Computed values

| Formula | Symmetry | Functional | Energy of formation [eV per atom] |
|---|---|---|---|
| Eu3Sb4S9 | Pnma | hybrid DFT (HSE06) | -1.05 |